First-principles data

| Crystal | Symmetry | System | Functional | Remark | Result |
|---|---|---|---|---|---|
| H-terminated Ge(110) (apart from the reaction site) | - | band of the symmetric Si-Cl stretch of Cl bonded to Si (one mode per cell) at the reacting site after the step SiH2Cl2(g) → SiHCl2* + H* (at two bonded surface atoms (bare Ge and bare Ge)), simulation cell of 1.4 nm² | rev-vdW-DF2 | the product may have lower forms | ⟨d⟩ of the stretching bonds 2.074 angstrom |
| reaction CHCHC(C(C)(CH))CHCHC* → CHCHCCHCHC* + CHCC* on Ru(10-11) | - | - | r2SCAN+rVV10//rev-vdW-DF2 | the same calculation in rev-vdW-DF2 missed its lab check | barrier height from the adsorbed reactant to the transition state 1.15 eV |
| gas-phase dissociative ionization e⁻ + AlEt2Cl → AlEtCl + C2H5⁺ + 2 e⁻ | - | - | CCSD(T)//ωB97X-D3(BJ) | not checked against measurements | thermochemical threshold E$_{th}$(0 K) 11.38 eV |
| free-standing (001) slab of polar orthorhombic (Pca21) HfO$_2$ with 6 cation layers | - | polar axis ∥ c, per 1×2 cell of 52 Å²: 2 OH⁻ on the positive face, 2 H⁺ on the negative face, 1 Ba-for-Hf substitutions, 1 O vacancy, with Ba in the surface cation layer at the positive end of the polarization | r2SCAN+rVV10 | not checked against measurements; sensitive to the arrangement of H | Δ[E$_{vac}$(+P face) − E$_{vac}$(−P face)] on doping 0.22 eV |
| amorphous 3:1:1 indium-gallium-zinc oxide | - | O atom (bonded to 1 In, 1 Ga and 2 Zn; 2.99 Å from the defect) at an O vacancy holding two H (charge 0; as two H on metals; the missing O was bonded to 3 In; nearest metals In at 2.0 Å, In at 2.2 Å, In at 2.5 Å, Zn at 2.6 Å and In at 3.6 Å) | LAK on r2SCAN geometries | such values missed their lab check; a learned potential made the glass | ¹⁷O quadrupole coupling C_Q (eQV_zz/h) -3.18 MHz |
| the gas-phase reaction GaH2Br → GaHBr + H | - | - | PBE0-D3(BJ) | - | R(Ga-H_LG) in the reactant, LG = leaving group 1.541 angstrom; sum of Wiberg-Mayer bond orders to the leaving ligand 0.92; relaxed force constant of the dissociating bond 240 N/m; sum of Bader atomic charges over the leaving ligand in the reactant -0.35 e; non-ZPE-corrected dissociation energy to fragments in their unrelaxed geometries 328 kJ mol⁻¹ |
| polar orthorhombic (Pca2_1) Hf$_{0.5}$Zr$_{0.5}$O$_2$, Gd on 6.25% of cation sites, Si on 3.12% of cation sites, compensating O vacancies on 1.56% of O sites | - | zero pressure, single Zr$_{15}$Hf$_{14}$Gd$_2$SiO$_{63}$ SQS realization, uniform (no nucleation or domain walls) switching through the tetragonal phase | r2SCAN+rVV10 | not checked against measurements | activation barrier for ferroelectric switching 45.8 meV per formula unit; energy difference between the reversed and initial states at fixed dopant positions 34.9 meV per formula unit; half of the polarisation reversal 2P_s along the c-axis 43.3 μC/cm² |
| gaseous SnO2 | - | name: tin dioxide | ωB97X-D3(BJ) | - | harmonic frequency 1 of 4 (lowest to highest) 172 cm^-1; harmonic frequency 2 of 4 (lowest to highest) 176 cm^-1; harmonic frequency 3 of 4 (lowest to highest) 825 cm^-1; harmonic frequency 4 of 4 (lowest to highest) 933 cm^-1 |
| amorphous Ta2O5 with 4.7 OH per nm² | - | reaction O-H* + MoO2Br2 → O-MoO2Br* + HBr, 1.27 nm² cell, gas at 10 Pa | transition-state theory on ωB97M-V//r2SCAN+rVV10 | r2SCAN+rVV10 missed its lab check on sticking probabilities; a lower path may exist; includes a surface proton's move; one patch of a glass that a learned potential made; the slab has a lower form; with estimated vibrations | Arrhenius activation energy of the surface reaction starting from the adsorbed state at 250 °C 0.59 eV; log10 of the surface reaction rate constant relative to the adsorbed state, k in s⁻¹, T = 250 °C 7.8 |
| Pca2₁ Hf$_{0.5}$Zr$_{0.5}$O$_2$ with 18.8% Er on cation sites, compensated by vacancies on 4.69% of O sites | - | fully relaxed (zero stress), one Hf$_{13}$Zr$_{13}$Er$_6$O$_{61}$ SQS realization, single ferroelectric domain, Voigt axes 1 ∥ long lattice vector and 3 ∥ P counted from fluorite | HSE06 | not checked against measurements; the polar phase is strongly distorted; a more distorted form of the stress-free polar phase is lower | elastic tensor component C$_{44}$ 70 GPa; elastic tensor component C$_{55}$ 60 GPa; elastic tensor component C$_{66}$ 85 GPa |
| AlHI adsorbate on Al$_3$Ti(110), Al-terminated | - | - | rev-vdW-DF2 | this method missed its lab check | E$_{form}$ (ref. Al(s), HI(g)) -1.91 eV |
| cubic AsGa | - | hydrogen substitutional on arsenic, q = +2, H displaced from the lattice site after relaxation | HSE06 | - | interatomic distance between H and the closest of the gallium atoms neighboring it or its unrelaxed position 1.61 angstrom; d(H–Ga) for the 2nd–4th closest Ga neighboring H or its starting site 3.24 angstrom |
| monoclinic HfO2 | P21/c | interstitial Mo, charge -3, spin 1/2, about C1 symmetry, nucleus: O with 4 Hf at 2.11 to 2.25 Å, 3.63 Å from the atom with the most spin | HSE06 | this charge is never the stable one | isotropic ¹⁷O HFCC -9.07 MHz; anisotropic ¹⁷O hyperfine coupling constant b (A∥ = a + 2b) -2.53 MHz; ¹⁷O quadrupole coupling constant -0.96 MHz; η$_Q$ 0.33; Voronoi atomic spin population ρ 0.042 electrons; local s-channel spin population (PAW-sphere projection) 0.001 electrons |
| 3C-CSi | F-43m, #216 | ruthenium substitutional on silicon | r2SCAN | - | d$_{min}$(Ru–C), q = +2 1.95 angstrom; magnitude of the Ru displacement from its lattice site for defect charge +2 0.01 angstrom; d$_{min}$(Ru–C), q = +1 1.97 angstrom; magnitude of the Ru displacement from its lattice site for defect charge +1 0.00 angstrom; d$_{min}$(Ru–C), q = 0 1.99 angstrom; magnitude of the Ru displacement from its lattice site for defect charge 0 0.01 angstrom |
| near-interface O vacancy in HfSiO$_4$/Si(001) | - | in amorphous HfSiO$_4$, 0.4 Å from interface 1 (HfSiO$_4$ on the top Si(001) surface), site bonded to 1 Hf and 1 Si | HISS | one site in one model; shallow levels aren't counted; a lower structure may be missing | equilibrium trap charge state with E$_F$ at E$_v$ of Si 2 e; most stable charge state for a Fermi level at the Si conduction-band edge 0.00 e |
| β-Si3N4 | P63/m | Be on Si's site | HSE06 | - | ZPL energy for electron capture by the -1 charge state 4.21 eV; Franck-Condon shift d$_{FC}$ for capture of an electron by a center of charge -1 0.89 eV; average vibrational quantum for electron capture by a centre of charge -1 95 meV; lower limit of the Huang-Rhys parameter for electron capture at q = -1 9.4; classical activation energy for non-radiative electron capture by a centre of charge -1 3.10 eV; peak photon energy emitted if electron capture by the -1 charge state is radiative 3.32 eV |